Computed values

formula; space group; system; theory; remark; energy relative to the R3m ordering [meV/atom]
HgZnSe2; P-4m2; Pm ordered phase, 67% dissimilar pairs; SCAN0; doubtful: it includes the strain energy of another functional's geometry; -14.59
Mg3HgTeSe3; Imm2; -; mBEEF; -; 3.358
K3TaSeTe3; Cm; Cm order with 50% unlike pairs; PBEsol; -; -0.350
Pb7Se3Te4; R-3m; R-3m ordered phase, 43% dissimilar pairs; vdW-DF-C09; doubtful: it includes the strain energy of another functional's geometry; -0.377
TaRuCu3Pt; Cm; Cm ordered phase, 33% dissimilar pairs; HSE06; doubtful: it includes the strain energy of another functional's geometry; 4.260
Ga3AlN3P; Ima2; -; PBEsol; -; 17.43
WMoO6; P3m1; P3m1 ordered phase, 33% dissimilar pairs; PET-OMAD-S (machine-learned potential); -; -0.261
silver indium selenide (AgInSe2); P1; -; HSE06; doubtful: it includes the strain energy of another functional's geometry; -38.46
Mo3WSe8; Cm; -; r²SCANh; doubtful: it includes the strain energy of another functional's geometry; 0.246
Rb4BeAsP; P1; -; HSE06; -; 0.268
ZrPtNi3Pd; Cm; Cm ordered phase, 42% dissimilar pairs; LDA; doubtful: it includes the strain energy of another functional's geometry; -5.488
Hg2Cd2S2TeSe; Cm; Cm atomic arrangement; PBEsol; -; -12.16